Simulation summary

We ran BEEF-vdW on neutral $\mathrm{V_{Ge}}$ (site 2 of 3) in triclinic FeGe$_{3}$ (space group P$\bar{1}$, No. 2) (32-atom cell, Fe-rich) (remark: doubtful: it includes the strain energy of another functional's geometry) and found that its formation energy E$_{f}$ is 0.66 eV.

We ran r²SCAN on neutral $\mathrm{V_{O}}$ (5-fold site) in orthorhombic Ca$_{2}$IrO$_{4}$ (space group Cmmm, No. 65) (28-atom cell, from the pure elements) and found that its formation energy E$_{f}$ is 4.69 eV.

We ran r²SCAN on neutral $\mathrm{V_{Au}}$ (site 2 of 3) in tetragonal Zr$_{4}$Au$_{3}$In (space group P4/mmm, No. 123) (32-atom cell, from the pure elements) and found that its formation energy E$_{f}$ is 2.66 eV.

When a neutral Ga vacancy (next to 2 N) in Ga4NP2Sb (space group Pmm2) (32-atom cell, from the pure elements) is calculated with HSE06 (remark: doubtful: it includes the strain energy of another functional's geometry), the formation energy E$_{f}$ is 0.40 eV.

We ran LDA on neutral $\mathrm{V_{Cu}}$ in rhombohedral K$_{3}$Cu$_{3}$As$_{2}$ (space group R$\bar{3}$m, No. 166) (32-atom cell, from the pure elements) (remark: doubtful: it includes the strain energy of another functional's geometry) and found that its formation energy E$_{f}$ is 0.76 eV.

We ran vdW-DF-cx on neutral $\mathrm{Ta_{Ti}}$ (site 2 of 2) in monoclinic Ti$_{2}$Nb$_{3}$Ta$_{2}$C$_{7}$ (space group Cm, No. 8) (42-atom cell, from the pure elements) (remark: doubtful: it includes the strain energy of another functional's geometry) and found that its formation energy E$_{f}$ is 0.60 eV.

We ran LDA on neutral $\mathrm{V_{Ge}}$ (next to 5 Ge, 4 Nb and 1 Ti) in orthorhombic TiNb$_{2}$Ge$_{6}$ (space group C222, No. 21) (36-atom cell, from the pure elements) (remark: doubtful: it includes the strain energy of another functional's geometry) and found that its formation energy E$_{f}$ is 2.35 eV.

We ran PBEsol on neutral $\mathrm{O_{i}}$ in trigonal NbWIrO$_{9}$ (space group P3, No. 143) (36-atom cell, from the pure elements) and found that its formation energy E$_{f}$ is 1.09 eV.

When neutral $\mathrm{v_{Pt}}$ in cubic V$_{6}$PtGa (space group Pm$\bar{3}$, No. 200) (32-atom cell, from the pure elements) is calculated with PET-OMAD-S (machine-learned potential), the formation energy E$_{f}$ is 4.78 eV.

When neutral $\mathrm{Se_{Te}}$ in monoclinic CuMnSeTe (space group Cm, No. 8) (32-atom cell, from the pure elements) is calculated with r²SCAN (remark: doubtful: it includes the strain energy of another functional's geometry), the formation energy E$_{f}$ is -0.59 eV.

When neutral $\mathrm{V_{Pt}}$ in tetragonal FeRh$_{2}$Pt (space group P4/mmm, No. 123) (32-atom cell, from the pure elements) is calculated with PBEsol, the formation energy E$_{f}$ is 2.76 eV.

We ran PET-MAD-S 1.6 (machine-learned potential) on neutral $\mathrm{V_{Zn}}$ in hexagonal BaNi$_{3}$Zn$_{2}$ (space group P6/mmm, No. 191) (36-atom cell, from the pure elements) and found that its formation energy E$_{f}$ is 1.54 eV.

When neutral $\mathrm{V_{Al}}$ (site 1 of 2) in orthorhombic UNi$_{2}$Al$_{3}$ (space group Cmmm, No. 65) (36-atom cell, from the pure elements) is calculated with SevenNet-0 (machine-learned potential), the formation energy E$_{f}$ is 1.67 eV.

When neutral $\mathrm{V_{Rh}}$ in cubic Ti$_{5}$Rh$_{3}$ (space group Im$\bar{3}$m, No. 229) (32-atom cell, Rh-rich) is calculated with OFR2 (remark: doubtful: it includes the strain energy of another functional's geometry), the formation energy E$_{f}$ is 2.80 eV.

We ran PBEsol on neutral $\mathrm{H_{i}}$ in orthorhombic La$_{2}$Ru$_{5}$Si$_{4}$ (space group Fmmm, No. 69) (33-atom cell, from the pure elements) and found that its formation energy E$_{f}$ is -0.60 eV.

When a neutral Nb vacancy (site 3 of 5) in Nb12InSb3 (space group Pmmm) (32-atom cell, from the pure elements) is calculated with HSE06 (remark: doubtful: it includes the strain energy of another functional's geometry), the formation energy E$_{f}$ is 2.42 eV.